Computed values

With r2SCAN+D3(BJ)-ATM, we obtain for ZnBa2O3 (Pnma, #62) a static permittivity of 16.3.

With BLYP, we obtain for Ba3GeO5 (P-43m) a static permittivity of 21.4.

With PBEsol, we obtain for ScVO4 (P2/c) (-2.4% uniaxial strain along [010]) (remark: doubtful: two programs disagree under PBEsol) a static permittivity of 27.7.

With PBEsol, we obtain for AlGaPbS4 (P4/nbm, #125) a static permittivity of 25.3.